We ran r2SCAN+rVV10 on Sn3O4 (P2_1/c) (T/K = 300) and found that its phonon thermal conductivity along the a axis is 2.9 W m⁻¹ K⁻¹, its κL along b is 9.9 W m⁻¹ K⁻¹ and its κL along c is 13 W m⁻¹ K⁻¹.
When Lu2Mo3O12 (C2/c) (T/K = 600) is calculated with r2SCAN, the phonon thermal conductivity along the a axis is 1.1 W m⁻¹ K⁻¹, the κL along b is 1.2 W m⁻¹ K⁻¹ and the κL along c is 1.1 W m⁻¹ K⁻¹.